At the GGA-PBEsol level, orthorhombic Ta2Nb2AsP3 in Pmm2, No. 25 (uniaxially strained by -2.4% along [100]) (remark: doubtful: the k-mesh, or the interpolation on it, may be too coarse) shows a N(E) within ~0.2 eV of EF of 0.123 states/eV per atom.
According to AM05, Co2IrPd2Si5 in P4mm (at 3 GPa) has a N(E) within ~0.2 eV of EF of 0.575 states/eV per atom.
According to GGA-PBE, a sheet of SnHgTeSe (uniaxial strain of +1.5% in the sheet plane, transverse to the shortest primitive vector) (remark: doubtful: the k-mesh, or the interpolation on it, may be too coarse) has a N(E) within ~0.2 eV of EF of 0.352 states/eV per atom.
According to SCAN, PtCu2 in Fm-3m has a N(E) within ~0.2 eV of EF of 0.387 states/eV per atom.
At the r²SCAN level, monoclinic Ti2Ta3C5 in C2/m, No. 12 shows a N(E) within ~0.2 eV of EF of 0.287 states/eV per atom.
At the GGA-PBEsol level, a sheet of WTe2 shows a N(E) within ~0.2 eV of EF of 0.165 states/eV per atom.
According to r²SCAN, rhombohedral Co2Au3 in R-3m, No. 166 has a N(E) within ~0.2 eV of EF of 0.681 states/eV per atom, a DOS spin polarization near EF of -61.86 % and a maximum local spin moment of 2.119 μB.
According to GFN1-xTB (tight binding), monoclinic NbWMoS6 in Cm, No. 8 ((100)-plane biaxial strain: -1%) has a N(E) within ~0.2 eV of EF of 0.652 states/eV per atom.